Computed values

SrSeO₃ [P2₁/m], interstitial hydrogen atom, at the defect's most favorable μ limit; r²SCAN with HSE06 band edges; formation energy ΔEf with the Fermi level at the center of the bandgap: 1.42 eV
C₃₂H₂₂F₁₀N₂O₆ [P1̄], fluorine vacancy, 2i site at (0.4, 0.01, 0.69); DD-RSH-CAM; (0/1+) defect level above the top of the valence band: 1.72 eV; (0/1+) defect level below the bottom of the conduction band: 3.59 eV; (1-/0) defect level above the top of the valence band: 3.29 eV; (1-/0) defect level below the bottom of the conduction band: 2.02 eV
Pd3Te2 [Cmcm], dilute W solute; DFT-r2SCAN (remark: it replaces Pd); enthalpy of solution at saturation: 1.73 eV; volume change ΔV: 0.8 Å³ per solute atom
(201̄) SrCa₆Ag₂ surface [C2/m], top layer Ca, then Ca and Ca; DFT-r2SCAN; workfunction: 2.9 eV
(0001) Ca₂RhAl₃ surface [P6₃/mmc], top layer Rh, then Ca and, on the other side, top layer Ca, then 3 Al; DFT-r2SCAN; avg. surface energy γs: 1.34 J m⁻²; mean tensile surface stress averaged over in-plane directions: 1.0 N/m
(100) ordered Mg₀.₅Zn₀.₅O surface [Pmc2₁], top layer ZnO, then MgO, from the bulk band edges; DFT-r2SCAN; CBM depth below vacuum: 4.2 eV
BaFe₄O₇ [P6₃/m]; r²SCAN+U; ΔEf: -2.0 eV atom⁻¹
ErTeI [Pmmn]; r²SCAN+rVV10; average volume per atom: 37 Å³ per atom